Simulation summary

r2SCAN meta-GGA predicts that a Zn atom (bonded to 4 O; 3.21 Å from the defect) at interstitial H (charge -1; as H on metal; nearest metals In at 1.7 Å, Ga at 2.5 Å, Ga at 2.6 Å, Zn at 3.2 Å and Ga at 3.3 Å) in amorphous In-Ga-Zn oxide (In:Ga:Zn = 2:2:1) (remark: such values missed their lab check; a learned potential made the glass; usually not the lowest form at this charge; includes a lasting rearrangement of the glass) has a zinc-67 quadrupolar coupling C_Q of 25.9 MHz and an asymmetry ηQ of the quadrupole coupling tensor of 0.09. HSE06-D3//r²SCAN+rVV10 predicts that atomic Cl adsorbed on hydroxylated rutile SnO2(110), with 4.7 terminal OH and 4.7 bridging OH per nm² (θ = 0.78 nm⁻²) (remark: not checked against measurements; depends on the slab's thickness) has an Ead (negative values indicate attraction to the surface) of -0.61 eV and a ΔE_ads relative to ½ Cl2(g) of 0.70 eV. scalar-relativistic r²SCAN predicts that the isolated neutral Sn–Hf diatomic system (different orbitals for different spins, lowest state found) has an expectation value of S² at a separation of 0.9 Å of 2.04, an expectation value of S² at a separation of 1 Å of 2.01, an expectation value of S² at a separation of 1.1 Å of 2.01, an expectation value of S² at a separation of 1.2 Å of 2.02, an expectation value of S² at a separation of 1.3 Å of 2.02 and an expectation value of S² at a separation of 1.4 Å of 2.02. BEEF-vdW on rescaled rev-vdW-DF2 geometries predicts that Si-terminated IrSi(011) with one Ir atom 3.5 Å below the surface replaced by Ru (axis convention b < a < c) (remark: the same calculation in rev-vdW-DF2 missed its lab check on pure metals) has a substitution energy E_sub (Ru on the Ir site, elemental solid reference states) of 0.31 eV. rev-vdW-DF2 predicts that CF3 on the (110) surface of molybdenum (remark: this method missed its lab check) has a formation energy taking HF(g), CH4(g) and H2(g) as reference states of 1.85 eV. scalar-relativistic r²SCAN gives an isolated pair of neutral Li and In atoms (lowest electronic state found) an E(HOMO) at a distance of 1.4 Å of -4.08 eV, an E(HOMO) at a distance of 1.5 Å of -3.95 eV, an E(HOMO) at a distance of 1.6 Å of -3.82 eV, an E(HOMO) at a distance of 1.8 Å of -3.61 eV, an E(HOMO) at a distance of 2 Å of -3.50 eV and an E(HOMO) at a distance of 2.2 Å of -3.28 eV. LAK on r²SCAN geometries gives an O atom (bonded to 4 In; 3.60 Å from the defect) at an O vacancy (charge +2; the missing O was bonded to 3 In; nearest metals In at 2.3 Å, In at 2.6 Å, In at 2.6 Å, Zn at 2.9 Å and In at 2.9 Å) in non-crystalline In–Ga–Zn oxide with [In]:[Ga]:[Zn] = 5:1:3 (remark: such values missed their lab check; a learned potential made the glass) a ¹⁷O C_Q of 3.40 MHz. r2SCAN meta-GGA gives an H atom (neighbours Ga at 1.53 Å (which has 3 O); nearest O at 2.46 and 2.48 Å) at interstitial H (charge -1; as H on metal; nearest metals Ga at 1.5 Å, Ga at 2.3 Å, Zn at 2.5 Å, Zn at 3.0 Å and Ga at 3.1 Å) in non-crystalline In–Ga–Zn oxide with [In]:[Ga]:[Zn] = 1:1:4 (remark: such values missed their lab check, which had only other elements; a learned potential made the glass; usually not the lowest form at this charge) a ²H quadrupole coupling C_Q (eQV_zz/h) of 0.084 MHz and an asymmetry ηQ of the quadrupole coupling tensor of 0.06. PBEsol on rescaled r²SCAN geometries gives a free-standing (110) slab, 0.7 nm thick, of titanium monoaluminide (P4/mmm, no. 123) (indices of the four-atom cell, 5 atomic layers, both faces Al-terminated, 300 K, current along [1-10]) (remark: not checked against measurements; functionals differ widely on its moments) a Sharvin conductance per unit width of 8.68 G₀/nm, a Sharvin conductance per unit area of 0.963 ×10¹⁵ S/m², a ballistic G/A as a fraction of the bulk value of 1.08 and an electrical conductivity normalized to the bulk value for the same constant relaxation time of 1.05. r²SCAN+rVV10 predicts that a rearranged form of bare β-Ga2O3(010), after replacing 0.7 O per nm² by S (1.37 nm² cell) has a highest occupied energy level in the top half of the slab with respect to vacuum of -6.91 eV and a CBM of the slab's upper half vs. vacuum of -4.70 eV. HSE06 ΔSCF on r²SCAN geometries gives a vacancy of B next to interstitial H in cubic BAs (F-43m) (charge -2, atom: As with 3 B at 2.07 Å, 2.0 Å from the defect) (remark: such values missed their lab check) an As 3d core-level shift relative to the perfect crystal of -2.17 eV. r2SCAN meta-GGA predicts that Ni segregant at the O-terminated Rh(111)/SiO2(0001) coincidence interface (SiO2 as α-quartz) (energetically preferred site, 0.81 nm² of interface per solute atom, 13:4 surface cells matched at 13.9°, mismatch strain of -1.5% and -1.5% taken up by SiO2) (remark: an idealized interface, with no sites tried inside the SiO2) has a smallest Ni-O spacing around the Ni solute of 1.95 Å, a smallest Ni-Rh spacing around the Ni solute of 2.67 Å, a Q_Bader(Ni solute) of 0.73 e, a local magnetic moment of the Ni solute from Hirshfeld analysis of 1.26 Bohr magnetons and a Voronoi atomic volume of segregated Ni of 12.7 Å3. B2GP-PLYP-D3(BJ)//ωB97X-D3(BJ) predicts that gaseous CHClI2 (name: chlorodiiodomethane) has a first vertical ionization energy of 9.24 eV. r2SCAN meta-GGA gives a Zn atom (bonded to 4 O; 3.00 Å from the defect) at interstitial H (charge -1; as a hydroxyl; nearest metals Ga at 2.4 Å, In at 2.6 Å, In at 2.6 Å, Zn at 3.0 Å and Ga at 3.2 Å) in amorphous InGaZnO4 (cooled at 270 K/ps) (remark: such values missed their lab check; a learned potential made the glass; it may ionize in a larger cell; metals trap two of the electrons, and in HSE06 such forms are almost never as stable as charge +1; includes a lasting rearrangement of the glass) a zinc-67 quadrupolar coupling C_Q of 19.5 MHz and an asymmetry ηQ of the quadrupole coupling tensor of 0.22. RPBE on r²SCAN geometries gives Ge solute atom at an Re lattice site near the I2 SF on (0001) of rhenium (P6_3/mmc, no. 194) (remark: not checked against measurements; the reference site may not be converged) an E_seg at the site nearest the fault plane, negative for binding of 0.208 eV and a segregation energy at the lowest-energy site near the fault (negative = bound) of -0.008 eV. transition-state theory on r²SCAN+rVV10 predicts that the reaction Si-O + HF → Si-F + H-O of one molecule with one Si-O bond in amorphous Zn2SiO4 (at one 1.64 Å bond picked for a low transition state, with the attacked Si bonded to 4 O, and the leaving O to 1 Si and 2 Zn at angles of 108° and 125° to the bond) (remark: not checked against measurements; a learned potential made the glass; other bonds change too; the molecule is no longer intact at the start; rough, as the saddle's unstable mode wasn't resolved; a higher saddle may lie on the way; no tunnelling or back reaction) has a log₁₀ A (pre-exponential factor A in s⁻¹, with zero-point correction, 25 °C) of 12.0, a log₁₀ A (pre-exponential factor A in s⁻¹, with zero-point correction, 400 °C) of 12.6 and a log₁₀ A (pre-exponential factor A in s⁻¹, with zero-point correction, 900 °C) of 12.8.